DFT results

- gaseous Mo(CO)(PMe3)⁺, sextet, cation of: carbonyl(trimethylphosphine)molybdenum: ωB97M-V//ωB97X-D3(BJ) E_elec(S = 3/2) − E_elec(S = 5/2) 0.23 eV
- outward diffusion of O at the ferromagnetic Co(0001) surface, 2.1 O atoms/nm², from its most stable site up to 2.15 Å deep to that on the surface: BEEF-vdW + harmonic transition-state theory on rescaled rev-vdW-DF2 geometries and vibrations log₁₀ rate constant (s⁻¹) at 200 °C 12.8, log₁₀ rate constant (s⁻¹) at 300 °C 12.8, log₁₀ rate constant (s⁻¹) at 400 °C 12.8